MnF3 in R-3c, on the lattice of CoF3 / r2SCAN / highest zone-centre vibration of the computed cell: 552.2 cm⁻¹ / largest spin moment on one atom: 3.553 μB; vs expt.: unstrained MnF3 (monoclinic, C2/c): ordered moment 4 μB (for Mn, neutron diffraction)